Calculations on Li4Si2H (Cmmm) with DFT-r2SCAN yield a L* of 63, an a* of -2, a b* of -2 and a CIELAB chroma C* of 3. With DFT-r2SCAN, we obtain for Sc4Co2Pd (R-3m) a calculated energy gap of 0.00 eV.